First-principles data

methylated a-SiO2 slab modeling SiOCH, bearing 2.8 Si-CH3 groups and 1.4 OH groups per nm², reaction [CHO2]* + Ru(tmm)(CO)3 → [CHO2]Ru(tmm)(CO)2* + CO (Ru(tmm)(CO)3 = tricarbonyl(trimethylenemethane)ruthenium) at a full inhibitor layer of HCOOH (bound by HCOOH + OH* → CHO2* + H2O; 1.4 per nm²), less one molecule per cell,, 1.45 nm² cell by ωB97M-V//r2SCAN+rVV10 (remark: not checked against measurements; from a constrained structure, not a true saddle; one patch of a glass that a learned potential made; the slab may have a lower form) → apparent activation energy relative to the separated reactants 1.35 eV, activation energy from the adsorbed state 1.93 eV
Cu2O(100) slab with 5.6 bridge-bonded OH per nm² (native Cu oxide model), reaction O-H* + MoCl5 → O-MoCl4* + HCl at a full inhibitor layer of bis(dimethylamino)dimethylsilane (bound by SiMe2(NMe2)2 + H* → SiC4H12N* + C2H7N; 1.4 per nm²), 1.43 nm² cell by rev-vdW-DF2//r2SCAN+rVV10 (remark: not checked against measurements; an unconfirmed saddle) → apparent activation energy relative to the separated reactants -0.81 eV, activation energy from the adsorbed state 0.70 eV, inhibitor-induced shift in transition-state energy (inhibited minus uninhibited surface, each at its best site) 0.68 eV